At the HSE06 hybrid DFT level, a defect pair of Sc on the Hf site and Ta on the Hf site in ordered Hf0.5Zr0.5O2 (Pc) (polar orthorhombic phase, Hf and Zr in alternate (001) planes, charge +1, spin 1/2, about C1 symmetry, nucleus: Zr with 7 O at 2.02 to 2.27 Å, 2.27 Å from the atom with the most spin) shows a ⁹¹Zr quadrupole coupling constant C_Q of -35.6 MHz, an electric field gradient asymmetry parameter of 0.28, a Voronoi atomic spin population ρ of -0.009 electrons, a s contribution to the site's PAW-sphere spin magnetisation of -0.002 electrons and a d-projected spin magnetization within the atom's PAW sphere of -0.007 electrons.

At the HSE06 hybrid DFT level, Ga on Zr's site next to Si on Zr's site in monoclinic ZrO2 (P21/c) (charge 0, spin 1/2, about C1 symmetry, nucleus: Zr with 7 O at 2.04 to 2.36 Å, 2.16 Å from the atom with the most spin) (remark: a lower, rearranged state exists) shows a ⁹¹Zr quadrupole coupling constant C_Q of 30.0 MHz, an electric field gradient asymmetry parameter of 0.79, a Voronoi atomic spin population ρ of -0.005 electrons, a s contribution to the site's PAW-sphere spin magnetisation of -0.001 electrons and a d-projected spin magnetization within the atom's PAW sphere of -0.004 electrons.